Calculated properties

zirconium sulfocarbide MAX phase [No. 194], neutral V_C defect, 32-site supercell | PBEsol (remark: doubtful: the average over energy may be far from the value at the Fermi level itself, and can even change the other way) | density of states within about 0.4 eV of the Fermi level 0.337 states/eV per atom
LaCu2Bi2S2O4 [No. 12], B_S defect, site fraction 1/8 | HISS | density of states within about 0.4 eV of the Fermi level 0.119 states/eV per atom